Simulation summary

orthorhombic Pt2Cr (Immm); HSE06 (remark: not the ground state; doubtful); frequency of the lowest Γ-point optical mode (negative values denote imaginary frequencies): 112.6 cm-1
orthorhombic ordered BeTe0.75Se0.25 (Amm2), +3% biaxial strain in the (010) plane; r2SCAN; frequency of the lowest Γ-point optical mode (negative values denote imaginary frequencies): 31.47 cm-1
AuMgCuZn (F-43m); PBEsol; frequency of the lowest Γ-point optical mode (negative values denote imaginary frequencies): 132.5 cm-1
tetragonal PdPtMg2 (P4/mmm); PBEsol; frequency of the lowest Γ-point optical mode (negative values denote imaginary frequencies): 96.32 cm-1